Task: estimate the DFT (r2SCAN) result for CaF2-type nickel disilicide ((110) in-plane biaxial strain of -2.4%).
Answer: electronic density of states near the Fermi level (within about 0.2 eV) 0.261 states/eV per atom and average band velocity magnitude at E$_F$ 6.524 10⁵ m/s

Task: estimate the DFT (LDA) result for TiNbAlC (P$\bar{3}$m1).
Answer: electronic density of states near the Fermi level (within about 0.2 eV) 0.299 states/eV per atom

Task: estimate the WC result for nickel monoboride (P6$_3$/mmc) ((0001) in-plane biaxial strain of +2%).
Answer: electronic density of states near the Fermi level (within about 0.2 eV) 0.553 states/eV per atom and average band velocity magnitude at E$_F$ 3.756 10⁵ m/s

Task: estimate the DFT (PBEsol) result for PtPb$_4$ (P4/nbm) (under an applied pressure of 4.5 GPa) (remark: doubtful: the k-mesh, or the interpolation on it, may be too coarse).
Answer: electronic density of states near the Fermi level (within about 0.2 eV) 0.472 states/eV per atom

Task: estimate the DFT (PBEsol) result for rutile VO2 (P42/mnm).
Answer: electronic density of states near the Fermi level (within about 0.2 eV) 0.504 states/eV per atom and spin polarization near the Fermi level 82.71 %

Task: estimate the DFT (PBEsol) result for RbSn$_2$PCl$_6$ (P4/mmm) (under biaxial strain of +2.4% in the (100) plane, other dimensions fixed).
Answer: electronic density of states near the Fermi level (within about 0.2 eV) 1.446 states/eV per atom, elastic strain energy 7.517 meV/atom and ⟨σ$_∥$⟩ (tension positive) 1.525 GPa

Task: estimate the DFT (PBEsol) result for ScIrSi3 (I4mm) (+3% uniaxial strain along [110]).
Answer: electronic density of states near the Fermi level (within about 0.2 eV) 0.326 states/eV per atom, elastic strain energy 4.025 meV/atom and applied uniaxial stress (σ > 0 for tension) 2.785 GPa

Q: What does rev-vdW-DF2 give for NbSbBr (P$\bar{6}$m2) ((0001) in-plane biaxial strain of -0.5%)?
A: The electronic density of states near the Fermi level (within about 0.2 eV) is 0.691 states/eV per atom, the elastic strain energy is 0.599 meV/atom and the ⟨σ$_∥$⟩ (tension positive) is -0.685 GPa.

Task: estimate the DFT (PBEsol) result for La$_2$NiLiSb$_4$ (P$\bar{4}$m2).
Answer: electronic density of states near the Fermi level (within about 0.2 eV) 0.392 states/eV per atom

Task: estimate the DFT (LDA) result for SiGe (I$\bar{4}$m2).
Answer: electronic density of states near the Fermi level (within about 0.2 eV) 0.360 states/eV per atom

Q: What does DFT (LDA) give for Ge$_5$Si$_2$C (P3m1) ((0001) in-plane biaxial strain of +1%)?
A: The electronic density of states near the Fermi level (within about 0.2 eV) is 0.079 states/eV per atom, the elastic strain energy is 2.177 meV/atom and the ⟨σ$_∥$⟩ (tension positive) is 1.958 GPa.

Q: What does DFT (LDA) give for PbGe (F$\bar{4}$3m) (under biaxial strain of +2.25% in the (110) plane, other dimensions fixed)?
A: The electronic density of states near the Fermi level (within about 0.2 eV) is 0.213 states/eV per atom and the average band velocity magnitude at E$_F$ is 7.455 10⁵ m/s.

Q: What does DFT (r2SCAN) give for SnSiGe$_2$ (R3m) ((0001) in-plane biaxial strain of -3%)?
A: The electronic density of states near the Fermi level (within about 0.2 eV) is 0.084 states/eV per atom.

Q: What does DFT (PBEsol) give for Ti$_4$C$_3$ (R3m) ([0001] axis strained uniaxially by +2%)?
A: The electronic density of states near the Fermi level (within about 0.2 eV) is 0.393 states/eV per atom, the elastic strain energy is 3.634 meV/atom and the applied uniaxial stress (σ > 0 for tension) is 5.243 GPa.

Q: What does DFT (PBE) give for HfWN$_2$ (P$\bar{6}$m2)?
A: The electronic density of states near the Fermi level (within about 0.2 eV) is 0.157 states/eV per atom, the average band velocity magnitude at E$_F$ is 2.627 10⁵ m/s, the Voigt–Reuss–Hill shear modulus is 192.3 GPa, the VRH-averaged elastic modulus E is 473.7 GPa, the elastic stiffness constant C$_{11}$ is 560.5 GPa and the elastic stiffness constant C$_{12}$ is 175.6 GPa.

Task: estimate the DFT (PBE) result for FeAg (P4/mmm).
Answer: electronic density of states near the Fermi level (within about 0.2 eV) 0.979 states/eV per atom, average band velocity magnitude at E$_F$ 3.668 10⁵ m/s, spin polarization near the Fermi level -70.55 %, Voigt–Reuss–Hill shear modulus 44.04 GPa, VRH-averaged elastic modulus E 117.8 GPa and elastic stiffness constant C$_{11}$ 208.9 GPa